DFT results

PtMnBiO5 (Pbam), temperature: 300, mass of: Pt, mass: 47.9 / Boltzmann equation in r2SCAN, with Pt's mass set to 47.9 (remark: without scattering by spins) / mean lattice thermal conductivity at 300 K by the Boltzmann equation in r2SCAN, with one element's mass changed 3.89 W/(m K) / lattice thermal conductivity in its best direction at 300 K by the Boltzmann equation in r2SCAN, with one element's mass changed 4.50 W/(m K) / lattice thermal conductivity in its worst direction at 300 K by the Boltzmann equation in r2SCAN, with one element's mass changed 3.31 W/(m K) / ratio of the best direction's lattice thermal conductivity to the worst's at 300 K by the Boltzmann equation in r2SCAN, with one element's mass changed 1.36 / mean lattice thermal conductivity with one isotope of each element at 300 K by the Boltzmann equation in r2SCAN, with one element's mass changed 3.93 W/(m K) / lattice thermal conductivity along a at 300 K by the Boltzmann equation in r2SCAN, with one element's mass changed 3.31 W/(m K)
SrCuO2 (Cmcm) / Boltzmann equation in r2SCAN+U / share of the lattice thermal conductivity that is tunnelling between modes at 300 K by the Boltzmann equation in r2SCAN+U 3.67 % / mean width of the phonons, as a share of their frequency, in r2SCAN+U at 300 K 2.2 %